DFT results

SrSnO₃ (No. 74), O vacancy (V_O), at (x, y, z) = (0.25, 0.04, 0.25), Wyckoff 8g; DD-RSH-CAM (remark: further charges may be stable; The perfect crystal gains by a distortion that a defect or a carrier set off in another calculation, so it is probably unstable at 0 K, and these numbers are for the undistorted form); zero-phonon line for hole capture in charge state +1: 3.71 eV; lattice relaxation energy for hole capture by the +1 charge state: 1.04 eV; mean phonon energy ħω for hole capture at q = +1: 51 meV; lower bound on the electron–phonon coupling strength (Huang–Rhys S) for hole capture at defect charge +1: 20.4; classical activation energy for non-radiative capture of a hole by the defect with charge +1: 1.71 eV; photoluminescence peak energy for radiative recombination of a valence-band hole with the defect in charge state +1: 2.67 eV
Ca₃MgO₄ (No. 47), (102) face, top layer Ca₃MgO₄, then Ca₃MgO₄; r2SCAN meta-GGA; energy of filled surface states above the top of the valence band: 0.13 eV; offset of the empty surface band minimum below the bulk CBM: 0.86 eV; mean tensile surface stress (τ_11 + τ_22)/2: 2.3 N/m
rutile VO2 (P42/mnm), (110) surface, ending in O over V2O2; r2SCAN meta-GGA; surface energy: 0.32 J/m^2
Ti(CO₃)₂ (No. 14), (010) face, top layer 2 O, then C, from the bulk band edges; HSE06 hybrid DFT; valence band maximum below the vacuum level: 9.64 eV
K₂GeAs₂ (No. 72), Ge vacancy (V_Ge); r²SCAN+rVV10 with HSE06 band edges; PL band width W(300 K) for electron capture by the +1 state: 0.36 eV
WMoS₄ (No. 187), neutral W vacancy (V_W), W-rich chemical potentials; r²SCAN+rVV10; unrelaxed defect formation energy: 7.09 eV; variation of the total magnetic moment: 0.0 Bohr magnetons
Y3ScO6 (R-3), (10-11) surface, ending in half a plane of Y over O and O and, on the other side, ending in half a plane of Y over O; r2SCAN meta-GGA; average surface energy: 1.50 J/m^2; energy of filled surface states above the top of the valence band: 0.70 eV; offset of the empty surface band minimum below the bulk CBM: 1.11 eV; average isotropic surface stress (positive = tensile): 1.2 N/m
Ta₂PdSe₆ (No. 12); r²SCAN+rVV10; E_exf: 22.0 meV Å⁻²; E_exf: 79 meV per atom; monolayer density of states at the Fermi level: 0.13 per eV per atom; VB–CB overlap (monolayer): 0.33 eV; Φ_monolayer: 5.23 eV
SmMg₂H₇ (No. 92), (101) face, top layer H, then 2 H, from the bulk band edges; HSE06 hybrid DFT (remark: 4f levels left out); valence band maximum below the vacuum level: 6.05 eV
Ag₂SO₃ (No. 14), F on the O site (F_O), 4e site, x = 0.35, y = 0.22, z = 0.78, in the growth limit that most favours the defect; r²SCAN with HSE06 band edges; formation energy with the Fermi level at midgap: 1.20 eV
CdI2-type RhTe₂, neutral Rh vacancy (V_Rh), Rh-rich chemical potentials; r²SCAN+rVV10; E_f: 2.28 eV
EuAl₃(BO₃)₄ (No. 5), (110) face, top layer O, then O and Al, from the bulk band edges; HSE06 hybrid DFT; valence band maximum below the vacuum level: 9.56 eV